Computed values

compound & space group & case & theory & result \\
\hline
Al (aluminum) & Fm-3m & migration of the Ar interstitial, at rest Ar takes a site of Al and pushes that atom out, at the highest saddle for diffusion in three dimensions, Ar next to 7 Al, host Al displaced off the lattice sites & DFT (r2SCAN) & vibrational energy ħω of Ar in the fixed host (lower of two modes across the path) 22 meV; vibrational energy ħω of Ar in the fixed host (higher of two modes across the path) 26 meV \\
Ti$_{2}$AlC & P6$_{3}$/mmc & bound Ar–vacancy pair, with the vacancy on the Ti site,, Ar next to 5 Ti and 7 Al, one Al atom moved from its own site to a site of Ti & DFT (r2SCAN) & vibrational energy ħω of Ar in the fixed host (lowest of three modes) 19 meV; vibrational energy ħω of Ar in the fixed host (middle of three modes) 20 meV; vibrational energy ħω of Ar in the fixed host (highest of three modes) 23 meV \\